compound, case, functional, remark, result
gas-phase reaction GeH2Me2 → GeHMe2 + H, -, a collision-limit estimate on ωB97M-V//PBE0-D3(BJ), not checked against measurements, "log10(k∞,max/s⁻¹) at 200 °C -21.9; log10(k∞,max/s⁻¹) at 300 °C -15.1; log10(k∞,max/s⁻¹) at 400 °C -10.3"
amorphous In-Ga-Zn oxide (In:Ga:Zn = 4:2:3), "In atom (bonded to 5 O and 1 H; to 6 O without the defect; 1.90 Å from the defect) at an O vacancy holding one H (charge +1; as H on metal; the missing O was bonded to 3 In and 1 Zn; nearest metals In at 2.1 Å, In at 2.3 Å, Zn at 2.4 Å, In at 2.7 Å and Zn at 3.1 Å)", LAK on r2SCAN geometries, "such values missed their lab check, which had only other elements; a learned potential made the glass", ¹¹⁵In quadrupolar coupling constant C_Q -113 MHz
Σ29 (520)[001] symmetric tilt grain boundary in CsCl-type IrAl, -, r2SCAN meta-GGA, -, nearest-neighbour Al–Al spacing (minimum) 2.58 Å; shortest aluminum-iridium distance 2.46 Å; nearest-neighbour Ir–Ir spacing (minimum) 2.58 Å
elementary step CH3C(O)CHCCH2* + * → CH3C(O)CHCCH* + H* on Mo(321), -, optB88-vdW//rev-vdW-DF2, the same calculation in rev-vdW-DF2 missed its lab check, "activation energy from the adsorbed reactant 0.46 eV; transition-state level on the energy profile, with the gas-phase reactant as zero -4.02 eV"